Simulation summary

HSE06 run on GaAl3P4 (#215), Ba_Al center, an ordered alloy finished: Ba–P nearest-neighbour bond length for charge +2 = 2.95 Å, off-center displacement of Ba (charge state +2) = 0.85 Å, Ba–P nearest-neighbour bond length for charge +1 = 2.84 Å, off-center displacement of Ba (charge state +1) = 0.80 Å, Ba–P nearest-neighbour bond length for charge 0 = 2.86 Å, off-center displacement of Ba (charge state 0) = 0.50 Å